compound & space group & method & net magnetization [μB per atom] \\
\hline
Sr₂P₂S₆ & P2₁/c & DFT-r2SCAN & 0.00 \\